Calculated properties

compound	symmetry	case	functional	remark	result	experiment
trigonal Ru3Zr2Si	P-3m1, no. 164	-	DFT (PBEsol)	-	calculated energy gap 0.0 eV	-
monoclinic Zn2Sn2AsBiSb2	C2, no. 5	-	SevenNet-l3i5 (machine-learned potential)	-	mean atomic volume 32 Å3/atom	-
orthorhombic Hf2ZrVN4	Pmmm, no. 47	-	PBEsol+DMFT	-	largest long-lived d-shell local moment in the paramagnetic state 2.184 μB; maximum instantaneous local moment of a d shell 2.553 μB	-
GaPO4	F-43m	-	r2SCAN meta-GGA	-	static εr 4	GaPO4 (P3121): static permittivity = 6.6 (along c, constant stress)
MgYCuZn	F-43m	-	optB88-vdW	-	calculated energy gap 0.0 eV	-
trigonal Cd8SSe7	P3m1, no. 156	-	HSE06 hybrid DFT	-	calculated direct gap Eg,dir 1.587 eV	-
tetragonal AgCuHgSnSe4	I-4, no. 82	lattice fixed to that of AgCuHgGeSe4	HSE06 hybrid DFT	-	calculated energy gap 0.3 eV	-
rhombohedral ScSbNi2O6	R3, no. 146	under biaxial strain of -1.5% in the (11-20) plane	r2SCANh	not the ground state	total magnetic moment per atom 0.4 μB per atom	-